First-principles data

1. Na2SnPbI6 (P4/mmm): PET-OMAD-S (machine-learned potential) (remark: without LO-TO splitting) highest optical phonon frequency at Γ 124 cm⁻¹
2. MgGeN2 (P3m1): DFT (PBEsol) lowest optical phonon frequency at Γ (imaginary shown as negative) 152.9 cm⁻¹